Pt₃SrP in #107; MACE-MPA-0 (machine-learned potential); Voigt–Reuss–Hill shear modulus: 35.51 GPa; aggregate Young's modulus Y (VRH): 97.00 GPa; elastic stiffness c11: 165.3 GPa; elastic stiffness c12: 75.58 GPa; elastic stiffness c13: 107.3 GPa; elastic stiffness c33: 188.6 GPa
Al₃P₂As in #186; PET-MAD-S 1.6+D3(BJ) (machine-learned potential); Voigt–Reuss–Hill shear modulus: 45.53 GPa; aggregate Young's modulus Y (VRH): 114.7 GPa; elastic stiffness c11: 146.0 GPa; elastic stiffness c12: 53.73 GPa; elastic stiffness c13: 36.03 GPa; elastic stiffness c33: 170.2 GPa
Ti2MoAl3 in Cmmm; PET-MAD-S 1.6 (machine-learned potential); Voigt–Reuss–Hill shear modulus: 59.07 GPa; aggregate Young's modulus Y (VRH): 152.4 GPa; νH: 0.290; aggregate compressional wave velocity VP: 6.449 km s⁻¹; transverse wave speed cT in a polycrystalline solid: 3.508 km s⁻¹; Debye temperature ΘD from the average sound velocity: 465.1 K
HgCu₂GeS₂Se₂ in #5; PET-OMat-S+D3(BJ) (machine-learned potential); Voigt–Reuss–Hill shear modulus: 22.88 GPa; aggregate Young's modulus Y (VRH): 61.73 GPa; νH: 0.349; aggregate compressional wave velocity VP: 4.022 km s⁻¹; transverse wave speed cT in a polycrystalline solid: 1.938 km s⁻¹; Debye temperature ΘD from the average sound velocity: 234.3 K
ordered Sn₀.₂₅Si₀.₇₅ in #42; PET-OMAD-S (machine-learned potential); Voigt–Reuss–Hill shear modulus: 29.66 GPa; aggregate Young's modulus Y (VRH): 77.40 GPa; νH: 0.305; Vickers hardness HV from an empirical formula: 4.478 GPa; aggregate compressional wave velocity VP: 5.542 km s⁻¹; transverse wave speed cT in a polycrystalline solid: 2.936 km s⁻¹
Li₇O₂Cl₃ in #139; PET-OMat-S (machine-learned potential); Voigt–Reuss–Hill shear modulus: 27.84 GPa; aggregate Young's modulus Y (VRH): 68.98 GPa; elastic stiffness c11: 84.00 GPa; elastic stiffness c12: 19.74 GPa; elastic stiffness c13: 29.64 GPa; elastic stiffness c33: 70.14 GPa
GaB4P4Sb in I-4; PET-OMAD-S (machine-learned potential); Voigt–Reuss–Hill shear modulus: 95.55 GPa; aggregate Young's modulus Y (VRH): 230.5 GPa; elastic stiffness c11: 243.3 GPa; elastic stiffness c12: 64.12 GPa; elastic stiffness c13: 83.30 GPa; elastic stiffness c33: 228.3 GPa
ordered In₀.₅Ga₀.₅BiO₄ in #2; PBEsol; Voigt–Reuss–Hill shear modulus: 61.92 GPa; aggregate Young's modulus Y (VRH): 163.2 GPa; νH: 0.318; aggregate compressional wave velocity VP: 5.405 km s⁻¹; transverse wave speed cT in a polycrystalline solid: 2.794 km s⁻¹; Debye temperature ΘD from the average sound velocity: 398.7 K